{"compound": "HfZrO4 (hafnium zirconate)", "space_group": "Pc", "system": "Sr-for-Hf substitution (SrHf), polar orthorhombic phase, Hf and Zr in alternate (001) planes, charge -1, spin 1/2, about C1 symmetry, nucleus: O with 2 Hf at 2.04 to 2.14 Å and 1 Zr at 2.16 Å, 4.56 Å from the atom with the most spin", "method": "DD-PBE0 on HSE06 geometries", "remark": "this charge is never the stable one", "isotropic ¹⁷O hyperfine coupling a [MHz]": -2.58, "axial ¹⁷O hyperfine coupling b (A∥ = a + 2b) [MHz]": -2.98, "quadrupole coupling eQVzz/h of ¹⁷O [MHz]": 1.49, "net spin on the atom (in its Voronoi cell) [electrons]": 0.017}
{"compound": "BAs (boron monoarsenide)", "space_group": "F-43m", "system": "in shear on (111) along [1-10], other stresses relaxed", "method": "r2SCAN meta-GGA", "true shear stress (at 1.4% shear strain) [GPa]": 1.72, "true shear stress (at 3.5% shear strain) [GPa]": 4.27, "true shear stress (at 7% shear strain) [GPa]": 8.41, "true shear stress (at 10.5% shear strain) [GPa]": 12.3, "true shear stress (at 14% shear strain) [GPa]": 15.6, "true shear stress (at 17.5% shear strain) [GPa]": 18.1}
{"compound": "rutile SnO2, clean (110) surface", "system": "ordered monolayer of the amine C18H39N (R-NH2 → RNH2*, R = octadecyl), 3.11 molecules per nm², 2 per cell", "method": "rev-vdW-DF2", "remark": "sensitive to the slab's thickness", "number of gauche bonds in the tails [per cell]": 0, "mean number of bonds to the surface [per molecule]": 1, "mean bond length from the molecule's N to the surface's Sn [Å]": 2.30}
{"compound": "the reaction Ti(CH3)Cl2* → Ti(CH3)Cl* + Cl* on Si-terminated C49-TiSi2(021) (axes a < c < b)", "method": "harmonic transition-state theory on rev-vdW-DF2", "remark": "this method missed its lab check on barriers; the surface itself rearranges; the saddle has no imaginary mode on a rigid slab; the barrier may be far too high, as the path may not begin at the reactant's lowest pose; the saddle is mainly another motion than the bond's breaking", "log10 of the forward rate constant in s⁻¹ (200 °C)": 6.4, "log10 of the forward rate constant in s⁻¹ (300 °C)": 7.5, "log10 of the forward rate constant in s⁻¹ (400 °C)": 8.3}
{"compound": "Ru2Al3", "space_group": "I4/mmm", "system": "Ti migration by the vacancy mechanism, on Ru's site, paired with a vacancy of Ru", "method": "optB86b-vdW on r²SCAN geometries", "remark": "the same calculation in r2SCAN missed its lab check; a structure wasn't relaxed in its final electronic state; an upper bound", "activation energy of diffusion at a fixed vacancy concentration [eV]": 2.97}
{"compound": "F on O's site in amorphous InGaZnO4 (cooled at 3 K/ps)", "system": "at an O site originally bonded to Ga at 1.89 Å, Ga at 1.89 Å, Ga at 1.92 Å", "method": "r2SCAN meta-GGA", "remark": "a learned potential made the glass; not checked against measurements; one site in one model; includes a lasting rearrangement of the glass", "Fermi level, counted upwards from the conduction band minimum, at which the ion takes two electrons and parts into a neutral O vacancy and a distant ion (charge +1) [eV]": 1.07}
{"compound": "hydroxylated β-Ga2O3(010) surface (5.8 terminal OH nm⁻², 5.8 bridging OH nm⁻²)", "system": "reaction O-In(acac)2* + H2O → O-In(OH)(acac)* + Hacac (co-reactant's ligand exchange; following O-H* + In(acac)3 → O-In(acac)2* + Hacac; the grafted In is bonded to one O and two OH of the surface), 1.37 nm² cell", "method": "transition-state theory on RPBE//r²SCAN+rVV10", "remark": "r2SCAN+rVV10 missed its lab check on barriers; a higher saddle may lie on the way; a lower path may exist; the barrier may be largely the molecule's release from another site; the reference surface relaxed to a lower form; this method's largest rise lies between other states", "log10 of the rate of crossing the barrier in s⁻¹ (from the gas at 1 Torr, per free site, 100 °C)": -12.7, "log10 of the rate of crossing the barrier in s⁻¹ (from the gas at 1 Torr, per free site, 200 °C)": -9.7, "log10 of the rate of crossing the barrier in s⁻¹ (from the gas at 1 Torr, per free site, 300 °C)": -7.7, "log10 of the rate of crossing the barrier in s⁻¹ (from the gas at 1 Torr, per free site, 400 °C)": -6.3, "log10 of the rate constant of crossing the barrier in s⁻¹ (from the adsorbed state, 100 °C)": -7.5, "log10 of the rate constant of crossing the barrier in s⁻¹ (from the adsorbed state, 200 °C)": -3.2}
{"compound": "zinc-blende aluminium phosphide", "system": "Ba-for-Al substitution (BaAl)", "method": "DD-RSH-CAM", "remark": "not converged with the cell's size; this method missed its lab check", "transition level above valence band (+1/0) [eV]": 0.95, "transition level below conduction band (+1/0) [eV]": 1.54}
{"compound": "HfSiO4 (hafnium orthosilicate)", "space_group": "I4_1/amd", "system": "Co-for-Hf substitution (CoHf), in its lowest form at each charge", "method": "DD-r²SCAN", "remark": "the supercell may bias an open shell's anisotropy; not checked against measurements", "lowest principal value of the elastic dipole (positive if it expands the crystal) (charge -2, Fermi level at the valence band top) [eV]": 2.2, "middle principal value of the elastic dipole (positive if it expands the crystal) (charge -2, Fermi level at the valence band top) [eV]": 3.4, "highest principal value of the elastic dipole (positive if it expands the crystal) (charge -2, Fermi level at the valence band top) [eV]": 10.1}
{"compound": "NiSi2 (nickel disilicide)", "space_group": "Fm-3m", "system": "Rh diffusing by the vacancy mechanism, on Si's site, paired with a vacancy of Si, rich limits set by the pure elements or spontaneous vacancies, ignoring other compounds", "method": "r2SCAN meta-GGA", "remark": "this method missed its lab check; a lower, disordered structure isn't counted; may not be converged with the cell's size; an upper bound; diffusion in real samples may be far faster", "activation energy of diffusion with equilibrium vacancies (Ni-rich) [eV]": 1.95, "activation energy of diffusion with equilibrium vacancies (Si-rich) [eV]": 2.12}
{"compound": "additional F atom in a-Ti35Si22N43", "system": "in one cell, at the highest saddle of the easiest endless path, with nearby atoms Ti 1.99, Ti 2.00, Si 2.40 Å away, without zero-point energy", "method": "RPBE on rescaled r²SCAN geometries", "remark": "not checked against measurements; a site's energy may be too low, if the glass itself settled; a most stable site has a host atom moved to another place, and a lower one may have been missed; for H in metallic glasses such barriers are mostly above the measured ones; a learned potential made the glass", "activation energy of diffusion [eV]": 2.75}
{"compound": "amorphous Ga-Zn oxide (Ga:Zn = 1:5)", "system": "O atom (neighbours Zn at 1.90 Å (which has 3 O), Zn at 1.92 Å (3 O), Zn at 1.97 Å (4 O), Zn at 2.08 Å (4 O); 2.61 Å from the defect) at an O vacancy (charge +2; the missing O was bonded to 1 Ga and 3 Zn; nearest metals Zn at 2.3 Å, Zn at 2.4 Å, Ga at 2.7 Å, Zn at 2.7 Å and Zn at 3.2 Å)", "method": "r²SCAN with a full core hole", "remark": "such values missed their lab check; a learned potential made the glass", "shift of the onset of the O K-edge absorption (relative to the same atom without the defect) [eV]": 0.19, "shift of the centroid of the O K-edge absorption (relative to the same atom without the defect) [eV]": -0.19}
{"compound": "the gas-phase insertion BCl3 + GeH2 → BCl2GeH2Cl", "method": "ωB97X-D3(BJ)", "B-Cl distance (broken bond, in the product) [Å]": 3.43, "B-Cl Mayer bond order (broken bond, in the product)": 0.03, "B-Ge distance (new bond in the product) [Å]": 2.06, "B-Ge Mayer bond order (new bond in the product)": 0.93, "Ge-Cl distance (new bond in the product) [Å]": 2.15, "Ge-Cl Mayer bond order (new bond in the product)": 1.01}
{"compound": "the reaction CH3OH* → CH3O* + H* on Mo(110) precovered with 10.7 O per nm²", "system": "1.12 nm² cell", "method": "harmonic transition-state theory on optB88-vdW//rev-vdW-DF2", "remark": "the same calculation in rev-vdW-DF2 missed its lab check on clean surfaces' barriers; the layer has a lower arrangement that the search missed", "log10 of the forward rate constant in s⁻¹ (200 °C)": 6.8, "log10 of the forward rate constant in s⁻¹ (300 °C)": 7.8, "log10 of the forward rate constant in s⁻¹ (400 °C)": 8.5}
{"compound": "hydroxylated monoclinic HfO2(-111), with 2.3 terminal OH, 2.3 bridging OH and 2.3 H2O per nm²", "system": "reaction O-H* + HfCl4 → O-HfCl3* + HCl (first ligand exchange), 1.31 nm² cell", "method": "r²SCAN+rVV10", "remark": "other bonds change too; the saddle covers only part of the step; the saddle may be that of another motion", "zero-point correction to the activation barrier (from the adsorbed state) [eV]": 0.01, "zero-point correction to the transition-state energy (relative to the separated reactants) [eV]": 0.03}
{"compound": "C-type yttrium(III) oxide", "system": "N-for-O substitution (NO), net spin 1 μB at charge 0 and 0 μB at charge -1", "method": "HSE06 hybrid DFT", "remark": "the host also self-traps holes; such values missed their lab check", "emission width at 0 K (hole capture at charge -1) [eV]": 0.52}